DFT results

When W at the Σ7 STGB (boundary plane (21-30), tilt axis [0001]) in hcp Ru (with 1.64 solute atoms per square nanometre) is calculated with r2SCAN (remark: this method missed its lab check), the strongest-binding-site segregation energy, relative to the most stable site in bulk Ru (negative if bound) is -0.34 eV.

When Zn on Ge's site in diamond-cubic Ge [Fd-3m] (charge -2, no free-carrier scattering, 1e20 defects/cm³) is calculated with HSE06 (partly with r2SCAN force constants) + T-matrix and Boltzmann transport (remark: the same calculation in r2SCAN missed its lab check on dopants that give free carriers), the lattice contribution to thermal conductivity at room temperature including boundary scattering with L_b = 20 nm is 7.51 W m-1 K-1, the lattice contribution to thermal conductivity at room temperature including boundary scattering with L_b = 100 nm is 15.4 W m-1 K-1 and the lattice contribution to thermal conductivity at room temperature including boundary scattering with L_b = 1000 nm is 27.8 W m-1 K-1.

We ran HSE06 ΔSCF on r2SCAN+rVV10 geometries on an N atom (in C2H6N; bonded to 2 C, and to Si of the surface) of reacted SiH(NMe2)3 (split into C4H13N2Si (on Si) and C2H6N (on Si)) on bare Si(100) p(2×2) surface with tilted dimers (θ = 0.85 nm⁻²) (remark: not checked against measurements; other products may be lower) and found that its chemical shift ΔE_b of the N 1s core level relative to N with 2 C and one Si as bonded neighbours in an isolated HSi(NMe2)3 molecule is -0.45 eV.

We ran transition-state theory on rev-vdW-DF2//r2SCAN+rVV10 on ZrCl4 adsorbed on a full inhibitor layer of (dimethylamino)trimethylsilane (bound by SiMe3(NMe2) + H* → SiC3H9* + C2H7N; 2.8 per nm²) on amorphous SiO2 with 4.1 OH per nm² (1.45 nm² cell, gas at 10 Pa) (remark: not checked against measurements; one patch of a glass that a learned potential made; the slab has a lower form; with estimated vibrations) and found that its log10 of the equilibrium site occupancy (fraction of sites) by the intact molecule at 250 °C, neglecting reactions is -9.2.

When Be on Al's site in alpha-Al2O3 [R-3c] is calculated with DD-RSH-CAM (remark: a charge may not be stable; the carriers may be the host's own; the host's gap may be too wide; this method missed its lab check), the transition level ε(1+/0) measured from the VBM is 1.87 eV and the transition level ε(1+/0) measured down from the CBM is 8.11 eV.

When an O atom (bonded to 2 Ga and 1 Zn; 3.54 Å from the defect) at interstitial H (charge -1; as a hydroxyl; nearest metals Zn at 2.5 Å, In at 2.8 Å, Ga at 2.9 Å, In at 2.9 Å and Ga at 3.5 Å) in InGaZnO4 (amorphous, low density, 4.75 g/cm³) is calculated with LAK on r2SCAN geometries (remark: such values missed their lab check; a learned potential made the glass; it may ionize in a larger cell; metals trap two of the electrons, and in HSE06 such forms are almost never as stable as charge +1; includes a lasting rearrangement of the glass), the nuclear quadrupole coupling constant C_Q of ¹⁷O is 5.42 MHz.

When V single atom on pristine 1H-phase MoTe2 monolayer, free-standing is calculated with HSE06+rVV10 on r2SCAN+rVV10 geometries (remark: not checked against measurements; a trap on the path costs more to leave; assumes that the spin changes freely), the penetration barrier through the sheet from the landing site is 1.00 eV.

We ran RPBE on rescaled r2SCAN geometries on NbSi2 [#180] (remark: not checked against measurements) and found that its bulk ballistic G/A along [10-10] (T = 300 K) is 0.342 ×10¹⁵ S/m².

When the dissociation of adsorbed MoO2Br2 into adsorbed MoOBr2 and O on Mo(110) is calculated with rev-vdW-DF2 (remark: this method missed its lab check; it probably has a faster way to split; further bonds break past the saddle), the transition-state energy relative to the adsorbed reactant is 0.36 eV and the transition-state energy referenced to the vapor-phase reactant is -5.08 eV.

When the etch step *HfCl2 + *O + HF(g) + HF(g) → *HfCl2-F + *O-H + HF(g) (HF splitting its H-F bond over HfCl2 and O, with a second HF as the proton's relay) on chlorinated (-111) surface of monoclinic HfO2, with 2.3 terminal and 6.9 bridging Cl per nm² (at a site where one Hf atom starts bonded to O at 1.98, O at 2.03, O at 2.06, O at 2.17, O at 2.31, Cl at 2.42, Cl at 2.73 Å, 1.31 nm² cell) is calculated with r2SCAN+rVV10 (remark: not checked against measurements; a better way to the gas may need less; includes the strain of a crowded layer), the desorption energy of the product molecule is 0.69 eV.

When an In atom (bonded to 5 O; 3.78 Å from the defect) at an O vacancy (charge +2; the missing O was bonded to 1 In, 1 Ga and 2 Zn; nearest metals Zn at 2.4 Å, In at 2.5 Å, Zn at 2.7 Å, Zn at 2.9 Å and Ga at 3.0 Å) in amorphous oxide with a metal composition of In:Ga:Zn = 1:1:2 is calculated with r2SCAN (remark: such values missed their lab check, which had only other elements; a learned potential made the glass; includes a lasting rearrangement of the glass; the sign means little, as η is near 1), the nuclear quadrupole interaction constant C_Q(¹¹⁵In) is 340 MHz and the EFG asymmetry parameter η is 0.98.

When a hafnium-for-strontium substitution (HfSr) in cubic SrTiO3 [#221] (each chemical potential set to the energy per atom of the pure element) is calculated with HSE06 (remark: a hybrid suits this metal reservoir poorly; not checked against measurements), the defect formation energy with E_F halfway between the VBM and CBM is -1.97 eV, the preferred defect charge q with the electron chemical potential at mid-gap is 2 e and the formation energy at the VBM for charge state +2 is -5.30 eV.

When the gas-phase dissociation Si(SiMe3)F3 → SiF3 + SiMe3 is calculated with B2GP-PLYP-D3(BJ)//ωB97X-D3(BJ) (remark: not checked against measurements), the bond strength (BDE, 0 K) is 3.70 eV.

We ran ωB97X-D3(BJ) on gaseous V(O)H⁺ (doublet, cation of: hydridooxovanadium) and found that its V–O distance is 1.509 Å, its V–H distance is 1.591 Å and its bond angle ∠(H–V–O) is 100 deg.

We ran DD-r2SCAN on the lithium–oxygen complex (LiAl–ON) in wurtzite AlN (ground-state configuration in each charge state) (remark: not checked against measurements) and found that its lowest eigenvalue of the elastic dipole tensor in charge state 0 (positive for lattice expansion) is -1.0 eV, its intermediate eigenvalue of the elastic dipole tensor in charge state 0 (positive for lattice expansion) is 3.8 eV and its maximum eigenvalue of the elastic dipole tensor P_ij for q = 0 (positive = expansive) is 5.0 eV.

We ran r2SCAN+rVV10 on the reaction O-H* + MoO2Cl2 → O-MoO2Cl* + HCl (first ligand exchange) on hydroxylated monoclinic-phase ZrO2 (-111), bridging OH site density 4.5 per nm² (1.33 nm² surface cell) and found that its zero-point vibrational contribution to the activation energy out of the adsorbed precursor state is -0.07 eV, its ZPE contribution to the saddle-point energy relative to the separated reactants is -0.04 eV, its zero-point energy correction to the adsorption energy before reaction is 0.03 eV and its zero-point vibrational contribution to the energy of reaction, from isolated reactants to isolated products is -0.11 eV.

When Mo(CO)6 adsorbed on a-Si3N4 with 4.3 F/nm² and 4.3 NH/nm² (at a gas pressure of 10 Pa, in a 1.16 nm² simulation cell) is calculated with transition-state theory on optB88-vdW//r2SCAN+rVV10 (remark: not checked against measurements; one patch of a glass that a learned potential made; the slab has a lower form), the log10 of the equilibrium site occupancy (fraction of sites) by the intact molecule at 250 °C, neglecting reactions is -6.8.

When HfSb [#198] (crystal structure from r2SCAN) is calculated with r2SCAN+SOC + Boltzmann transport with a constant relaxation time (remark: the same calculation in r2SCAN missed its lab check on Hall coefficients for a constant mean free path; the mean Hall coefficient's sign depends on the scattering that is assumed), the ordinary Hall effect (OHE) coefficient at 295 K (weak field, negative for electrons) is -1.64 ×10⁻¹⁰ m³/C.

When the reaction Ni(Me-amd)2(g) + 3 SiH2Cl2(g) → NiSi(s) + 2 CH3NC(CH3)NCH2(g) + 2 SiHCl3(g) + 3 H2(g) (Me-amd: N,N'-dimethylacetamidinate) is calculated with ωB97M(2) with measured sublimation enthalpies and rev-vdW-DF2's formation energy of the solid (remark: the same calculation in ωB97M-V missed its lab check), the ΔH_r at 298 K is 1.01 eV.

When C2H5(ads) → C2H4(ads) + H(ads) on Al-terminated RuAl(100) is calculated with rev-vdW-DF2, the C-H bond length in the transition state (breaking bond) is 2.02 Å, the magnitude of the imaginary frequency at the transition state in the rigid-slab approximation is 231 cm-1, the net Bader charge on the adsorbate in the activated complex is -0.85 e and the ZPE correction to E_a,fwd is -0.14 eV.

When an α-In2Se3-type monolayer of Ga2Se3 in its polar form (the polar form is taken with its fourfold metal below and sixfold above, in an applied vertical field D/ε0, positive upward, atoms held fixed, steps are vacuum above minus below, without the applied field's own drop) is calculated with HSE06 on r2SCAN+rVV10 geometries (remark: not checked against measurements), the electrostatic potential jump at a displacement field of -2 V/nm is -2934.1 mV, the electrostatic potential jump at a displacement field of 0 V/nm is -1329.4 mV and the electrostatic potential jump at a displacement field of 2 V/nm is 277.0 mV.

We ran PBE0-D3(BJ)//ωB97X-D3(BJ) on gaseous IrH2F (name: fluorodihydridoiridium) and found that its electronic energy of the triplet state with respect to the singlet state is 0.24 eV.